When a Mn atom (in HMnO; bonded to O, and to 2 O of the surface) of the adsorbed product of the step O-Mn(EtCp)* + H2O → O-Mn(OH)* + EtCpH (earlier: Mn(EtCp)2 binds at O-H and loses EtCp as EtCpH) on low-cristobalite SiO<sub>2</sub> (101) facet terminated by single silanols at 4.9/nm² (coverage 0.61 per nm²) is calculated with PBEsol ΔSCF on r2SCAN+rVV10 geometries (remark: its lab check passed, but had no case like this; its calibration, in a metal, may not carry over; the product may have lower forms; less sure, as electrons probably drifted into a level that the hole pulls down; about the mean of a spin-split line; less sure for a transition metal in a compound), the binding energy E<sub>b</sub> of the manganese 2p3/2 level with respect to the vacuum level of the surface without adsorbates (calibrated to one measured line) is 647.61 eV.